According to DD-PBE0 on HSE06 geometries, the point defect V_Si in 4H-CSi (4H polytype, charge -2, spin 1, on the quasi-cubic site of Si, about Cs symmetry, nucleus: C with 3 Si at 1.82 Å, 3.37 Å from the atom with the most spin, mean of 2 alike) (remark: not fully relaxed) has an A_iso(¹³C) of 43.2 MHz, an anisotropic ¹³C HFC A_aniso (A∥ = A_iso + 2A_aniso) of 21.7 MHz and a spin-up minus spin-down electron count in the atom's Voronoi cell of 0.491 electrons.